First-principles data

1. amorphous Al2O3 with 7.2 OH per nm², reaction SiH3(nBu) → SiH2(nBu)* + H* (SiH3(nBu) = butylsilane), 1.11 nm² cell, gas at 10 Pa: transition-state theory on rev-vdW-DF2//r²SCAN+rVV10 (remark: this method missed its lab check on sticking probabilities; includes a surface proton's move; one patch of a glass that a learned potential made; the slab has a lower form; with estimated vibrations) log10 of the rate constant of the reaction from the adsorbed state in s⁻¹ (250 °C) 2.1